compound & symmetry & system & functional & remark & result \\
\hline
Sc2YN3 & #164 & N vacancy (V(N)), 1b position, fractional coordinates 0, 0, 0.5 & DD-RSH-CAM & - & transition level above valence band (+3/+2) 0.08 eV; transition level below conduction band (+3/+2) 0.84 eV \\
post-perovskite calcium iridate & - & - & r2SCAN & - & field gradient Vzz (Ir) -6.00 ×10²¹ V/m²; field gradient's asymmetry (Ir) 0.75 \\
Ga2PtIrSr & #129 & - & r2SCAN & - & field gradient Vzz (Ir) -12.9 ×10²¹ V/m²; field gradient's asymmetry (Ir) 0.00 \\
Ir3Sr2Ge & #166 & iridium-193 Mössbauer spectra & r2SCAN & - & quadrupole splitting (Ir) -2.92 mm/s; field gradient Vzz (Ir) -18.8 ×10²¹ V/m²; field gradient's asymmetry (Ir) 0.20 \\
KCu2S2O10H2 & #12 & - & r2SCAN & - & magnetisation 0.060 T \\
Au2Sc4O & #139 & - & r2SCAN & - & field gradient Vzz (Au) 27.5 ×10²¹ V/m²; field gradient's asymmetry (Au) 0.00; quadrupole coupling size (Au) 364 MHz; highest NQR line (Au) 182 MHz \\
La2Pd4AuGe3 & P-4m2 & - & r2SCAN & - & field gradient Vzz (Au) 14.9 ×10²¹ V/m²; field gradient's asymmetry (Au) 0.00 \\
Ru5NiV6 & #44 & - & r2SCAN & - & energy above hull 51 meV/atom; cohesive energy 5.62 eV/atom; states at Fermi level 0.75 per eV per atom; unenhanced Sommerfeld coefficient 21.2 mJ/(mol K²); density 9.12 g/cm³ \\
PuErRb2Te4 & #10 & - & r²SCAN+rVV10 & 4f levels left out & formation energy with spin-orbit coupling -1.519 eV/atom \\
In4HgI2Cl2 & #12 & - & r²SCAN+rVV10 & - & field gradient Vzz (Hg) 13.5 ×10²¹ V/m²; field gradient's asymmetry (Hg) 0.89; quadrupole coupling size (Hg) 126 MHz; highest NQR line (Hg) 70.9 MHz \\
NiRh3Ir3 & P63/m & - & r²SCAN + spin-orbit coupling & - & orbital moments (spins along c, Ni) 0.010 μB; orbital moments (spins along c, Rh) 0.013 μB; orbital moments (spins along c, Ir) 0.023 μB; orbital moments (spins along a, Ni) -0.015 μB; orbital moments (spins along a, Rh) 0.013 μB \\
HgMgP2O7 & #2 & - & r2SCAN & - & field gradient Vzz (Hg) 31.3 ×10²¹ V/m²; field gradient's asymmetry (Hg) 0.53 \\
monoclinic hafnium oxide & - & Nb–O complex (Nb(Hf)–O(i)) & HSE06 & Nb_Hf–O_i(+1) is lower with its parts further apart & metastable transition level above valence band (+1/0) 2.43 eV; metastable transition level below conduction band (+1/0) 3.29 eV \\
Ba2CaWO6 & I4/m & Ca on Ba's site, in the growth that favours it most & r²SCAN with HSE06 band edges & - & formation energy with Fermi level at valence band top (charge +1) -0.04 eV; formation energy with Fermi level at valence band top (charge 0) 0.82 eV \\
NbLiCs2S4 & #2 & mobile holes (h⁺) & r²SCAN + spin-orbit coupling & - & highest power factor over relaxation time (900 K) 28 ×10¹⁰ W/(m K² s) \\
AlMnFe2 & #71 & - & r²SCAN + spin-orbit coupling & - & orbital moments (spins along b, Fe) 0.049 μB; orbital moments (spins along b, Mn) 0.018 μB; orbital moments (spins along a, Fe) 0.050 μB; orbital moments (spins along a, Mn) 0.015 μB \\
AuTiZr2C & #123 & - & r2SCAN & - & field gradient Vzz (Au) -5.34 ×10²¹ V/m²; field gradient's asymmetry (Au) 0.00; quadrupole coupling size (Au) 70.7 MHz; highest NQR line (Au) 35.3 MHz \\
Al17O21N3 & #1 & Fe-for-Al substitution (Fe(Al)), 1a site at x = 0.0, y = 1.0, z = 0.51, growth conditions giving the lowest defect formation energy & r²SCAN with HSE06 band edges & - & formation energy with Fermi level at valence band top (charge +1) 1.74 eV \\
Au2Pd6Cr & #136 & - & r2SCAN & - & quadrupole coupling size (Au) 69.3 MHz; highest NQR line (Au) 35.0 MHz \\
monoclinic nickel diphosphide & - & - & HSE06 + spin-orbit coupling & - & undoped carriers of each sign (600 K) 1.4e+15 per cm³; undoped carriers of each sign (900 K) 1.1e+17 per cm³ \\
Ga4IrCo3 & #139 & iridium-193 Mössbauer spectra & r2SCAN & - & quadrupole splitting (Ir) -0.64 mm/s; field gradient Vzz (Ir) -4.13 ×10²¹ V/m²; field gradient's asymmetry (Ir) 0.00 \\
cubic Si (100) with a rhombohedral KHoS2 (10-11) overlayer & - & - & r²SCAN+rVV10 with HSE06 band edges & 4f levels left out; this method missed its lab check & conduction offset (film less substrate) 0.36 eV \\
CsK2OsO4 & I-4m2 & - & r2SCAN & - & field gradient Vzz (Os) 64.7 ×10²¹ V/m²; field gradient's asymmetry (Os) 0.39 \\
Hg3Tl2Se4 & #15 & - & r²SCAN+rVV10 & - & field gradient Vzz (Tl) 9.50 ×10²¹ V/m² \\